Simulation summary

[r2SCAN+rVV10] orthorhombic La3CSe2 (Fddd): plasma frequency = 2.86 eV, rms Fermi velocity = 5.11 ×10⁵ m/s, resistivity times mean free path = 32.0 ×10⁻¹⁶ Ω m², lowest plasma frequency = 2.55 eV, highest plasma frequency = 3.03 eV, resistivity times mean free path along best axis = 28.6 ×10⁻¹⁶ Ω m²